Simulation summary

single Mn atom on free-standing monolayer 1H-WSe2 with one Se of the top layer substituted by O
functional: RPBE on r2SCAN+rVV10 geometries
remark: not checked against measurements; assumes that the spin changes freely
through-layer migration barrier for an atom landing on the upper face, relative to its landing site: 1.72 eV
through-sheet diffusion barrier from below, starting at the landing site: 1.23 eV